First-principles data

| compound | space group | method | result |
|---|---|---|---|
| Bi2Se2S | R3m, rhombohedral | HSE | calculated band gap 1.11 eV |
| BaHfF6 | Fm-3m | r²SCAN | field gradient Vzz (Ba) 0.00 ×10²¹ V/m²; field gradient Vzz (Hf) 0.00 ×10²¹ V/m²; field gradient Vzz (F) 3.76 ×10²¹ V/m²; field gradient's asymmetry (F) 0.00 |
| Sc2Pd3Au4 | C2/m, monoclinic | r²SCAN | field gradient Vzz (Sc) 0.64 ×10²¹ V/m²; field gradient's asymmetry (Sc) 0.86; quadrupole coupling size (Sc) 3.40 MHz; highest NQR line (Sc) 0.671 MHz |
| Li2PuSbS4 | P2/m, monoclinic | r²SCAN | mean Bader charge (Li) 0.91 e; mean Bader charge (Pu) 1.80 e; mean Bader charge (Sb) 1.29 e; mean Bader charge (S) -1.23 e |
| Sn2Se3S | Pmn21, orthorhombic | r2SCAN+rVV10 | mean electron effective mass 0.35 m_e |
| SrAg2ZnSn | Imm2 | r²SCAN | reflectance (450 nm) 63 %; reflectance (550 nm) 69 %; reflectance (633 nm) 65 %; reflectance (650 nm) 65 % |
| Ni15PdGe4 | P4/mmm, tetragonal | r²SCAN | net magnetic moment 0.21 μB/atom |
| LaAg4In8 | I4/mmm, tetragonal | r²SCAN | colour CIELAB (L*) 88; colour CIELAB (a*) 0.00; colour CIELAB (b*) 1; colour CIELAB (C*) 1 |